DFT results

We ran DFT-r2SCAN on an In atom (bonded to 5 O and 1 H; to 5 O without the defect; 1.77 Å from the defect) at interstitial H (charge -1; as H on metal; nearest metals Zn at 1.6 Å, In at 1.8 Å, Ga at 2.5 Å, Zn at 3.0 Å and In at 3.2 Å) in amorphous InGaZnO4 (cooled at 270 K/ps) (remark: not checked against measurements; a learned potential made the glass; usually not the lowest form at this charge; without the cell's charged background, about 0.2 eV higher per unit of positive charge; with the core hole its sign may differ) and found that its initial-state ΔBE(In 1s) vs. the In mean in the defect-free film is -0.14 eV and its change in the atom's initial-state In 1s binding energy on introducing the defect is -0.33 eV.